Computed values

Formula & Case & Functional & Result \\
\hline
the second intermediate in the aqueous cleavage of the Si-N bond of Si(NH2)(OH)2-NHSiH3 (a cluster model of silicon nitride) by HF & 3 further explicit waters, etchant at 1 mol/L, associative path; at this point: adduct & B3LYP-D4/C-PCM & Si-N distance (bond to the leaving group) 1.951 Å; Si-F distance (new bond) 1.649 Å; angle between the new bond and the bond to the leaving group 87 degrees \\
gaseous Si(NMe2)3(StBu) & - & PBE0-D3(BJ) & Si-N distance (centre to ligand) 1.719 Å; Si-S distance (centre to ligand) 2.150 Å; intrinsic atomic orbital charge on the central Si 1.30 e; Bader charge on the central Si 3.05 e \\
fourth transition state in the aqueous cleavage of the Si-N bond of Si(NH2)3-NHSiH3 (a cluster model of silicon nitride) by H2SO4 & 3 further explicit waters, etchant at 1 mol/L, its parts already together, associative path; at this point: Si-O forms & B3LYP-D4/C-PCM & Si-N distance (bond to the leaving group) 1.707 Å; magnitude of the imaginary frequency 90 cm-1; Si-O distance (forming bond) 2.882 Å; angle between the forming bond and the bond to the leaving group 177 degrees \\
third transition state in the aqueous cleavage of the Si-N bond of SiF3-NHSiH3 (a cluster model of silicon nitride) by HF2⁻ with NH4⁺ & 3 further explicit waters, etchant at 1 mol/L, its parts already together, associative path; at this point: Si-F forms & B3LYP-D4/C-PCM & Si-N distance (bond to the leaving group) 1.855 Å; magnitude of the imaginary frequency 88 cm-1; Si-F distance (forming bond) 2.872 Å; angle between the forming bond and the bond to the leaving group 63 degrees \\
aqueous Si(OH)2-NH in the ring Si(OH)2NH(SiH2NH)3 & before any attack on the bond shown by the dash & B3LYP-D4/C-PCM & Si-N distance (bond to the leaving group) 1.708 Å \\
second transition state in the aqueous cleavage of the Si-N bond of Si(NH2)3-NHSiH3 (a cluster model of silicon nitride) by water & 3 further explicit waters, in pure water, associative path; at this point: H transfer & B3LYP-D4/C-PCM & Si-N distance (bond to the leaving group) 1.938 Å; magnitude of the imaginary frequency 722 cm-1 \\
first intermediate in the aqueous cleavage of the Si-N bond of Si(NH2)2(OH)-NHSiH3 (a cluster model of silicon nitride) by H3PO4 with H3O⁺ & 3 further explicit waters, etchant at 1 mol/L, its parts already together, associative path; at this point: adduct & B3LYP-D4/C-PCM & Si-N distance (bond to the leaving group) 1.716 Å \\
the second transition state in the aqueous cleavage of the Si-N bond of Si(NH2)2F-NHSiH3 (a cluster model of silicon nitride) by acid hydrolysis with H3O⁺ & 4 further explicit waters, etchant at 1 mol/L, associative path; at this point: H transfer & B3LYP-D4/C-PCM & Si-N distance (bond to the leaving group) 1.723 Å; magnitude of the imaginary frequency 521 cm-1 \\
second saddle point on the path by which F⁻ cleaves the Si–N bond of the SiCN model compound Si(CH$_2$SiH$_3$)(OH)$_2$-NHSiH$_3$ in water & 3 further explicit waters, etchant at 1 mol/L, associative path; at this point: H transfer & B3LYP-D4/C-PCM & Si-N distance (bond to the leaving group) 1.949 Å; magnitude of the imaginary frequency 1060 cm-1 \\
first Si-N cleavage intermediate (silicon nitride cluster model Si(NH$_2$)$_2$F-NH$_2$, etchant H$_3$PO$_4$, aqueous) & 3 further explicit waters, etchant at 1 mol/L, associative path; at this point: adduct & B3LYP-D4/C-PCM & Si-N distance (bond to the leaving group) 1.989 Å; Si-O distance (new bond) 1.706 Å; angle between the new bond and the bond to the leaving group 84 degrees \\
product complex of the gas-phase reaction Si(CH3)3(N(CH3)2) + HOSiH2OSiH2OH → Si(CH3)3(OSiH2OSiH2OH) + HN(CH3)2 & singlet; path: proton relay through the neighboring OH; second reactant: a molecular model of a pair of neighbouring silanols; surface modeled: silica & ωB97X-D3(BJ) & Si-N distance (bond that the reaction breaks) 4.04 Å; Si-N Mayer bond order (bond that the reaction breaks) 0.00; H-O distance (shorter bond that the reaction breaks) 3.03 Å; H-O Mayer bond order (shorter bond that the reaction breaks) 0.00; H-O distance (longer bond that the reaction breaks) 3.10 Å; H-O Mayer bond order (longer bond that the reaction breaks) 0.00 \\